Task: estimate the transition-state theory with Eckart tunneling on ωB97M-V//ωB97X-D3(BJ) result for the gas-phase ligand exchange SiH3N(CH3)2 + AlH(CH3)2 → SiH4 + Al(N(CH3)2)(CH3)2 (remark: not checked against measurements; overstated, as the saddle lies below the reactants).
Answer: log10 of the fraction of collisions leading to reaction at 100 °C (high-pressure limit) -1.1, log10 of the fraction of collisions leading to reaction at 200 °C (high-pressure limit) -2.2, log10 of the fraction of collisions leading to reaction at 300 °C (high-pressure limit) -3.0 and log10 of the fraction of collisions leading to reaction at 400 °C (high-pressure limit) -3.5

Task: estimate the hybrid DFT (HSE06) result for wurtzite AlN with O on 6.25% of the anion sites and compensating vacancies on 2.08% of the cation sites (stress-free, Al47N45O3 cell, single domain) (remark: not checked against measurements).
Answer: e33 1.49 C/m2, e31 -0.65 C/m2, e15 -0.33 C/m2 and e31,eff of a substrate-clamped thin film -1.10 C/m2